Calculated properties

When the (110) surface of Pd in Fm-3m (6.8 Å film) is calculated with GGA-PBEsol, the surface formation energy is 2.0 J/m^2. Experiment gives Pd (fcc, Fm-3m) a mean surface energy of 2.1 J/m².
When Al3PAs2 in No. 119 is calculated with PET-OMAD-S (machine-learned potential), the VRH shear modulus G is 37.45 GPa, the Young's modulus (Voigt–Reuss–Hill average) is 95.77 GPa, the elastic constant C11 is 130.8 GPa, the elastic constant C12 is 30.87 GPa, the elastic constant C13 is 55.27 GPa and the elastic constant C33 is 104.8 GPa.